Calculated properties

Calculations on tetragonal CuHg2AlSe4 (space group I-4) with DFT (r2SCAN) yield a minimum anti-site pair energy of 0.24 eV. Calculations on hexagonal ReOs (space group P-6m2) (compare: elements) with DFT (PBEsol) yield a GGA-PBEsol atomic volume of 14.19 A^3/atom and a PBEsol formation enthalpy ΔHf at 0 K of -0.085 eV/atom. Calculations on tetragonal AgTaN2 (space group I-42d) with DFT (r2SCAN) yield a magnetic moment per atom of 0.00 Bohr magnetons per atom. With DFT (r2SCAN), we obtain for hexagonal Ti2InN (space group P63/mmc) a mass density of 6.52 g/cm3, an energy relative to competing phases of -52 meV atom⁻¹, an atomisation energy per atom of 5.35 eV/atom and a Fermi-level density of states of 0.54 per eV per atom. When Ti2InN (P63/mmc) is measured, the density is 6.54 g/cm³ (theoretical density from lattice parameters). With DFT (r2SCAN), we obtain for the (112) surface of SrCu2Ge2 (space group I4/mmm) a work function of 3.95 eV. Calculations on the (010) surface of SrHfO3 (space group Pnma) with r2SCAN+rVV10 yield a surface energy per unit area of 1.51 J/m^2. With r2SCAN+rVV10, we obtain for the (011) surface of monoclinic As4Se4 (space group P21/c) a surface energy per unit area of 0.19 J/m^2. Calculations on triclinic CsSnSe3 (space group P-1) with G0W0 with spin-orbit coupling yield a calculated band gap Eg of 2.23 eV. With the study of adsorption in HSE06+D4 (starting from r2SCAN's structures), we obtain for the (100) surface of luzonite-type In0.25Ga0.75As a CO adsorption energy (HSE06+D4) of -0.26 eV. With DFT (r2SCAN), we obtain for Sr4LaFe4CrO15 (space group Cm) a V/N of 11.3 A^3/atom. With DFT (r2SCAN), we obtain for Pd3Se4 (space group Fd-3m) a mass density of 7.19 g/cm3, an energy relative to competing phases of 36 meV atom⁻¹, an atomisation energy per atom of 3.53 eV/atom and a Fermi-level density of states of 0.46 per eV per atom. Calculations on tetragonal SrLaFeO4 (space group P4/nmm) with r2SCAN+U yield a compression modulus of 144 GPa.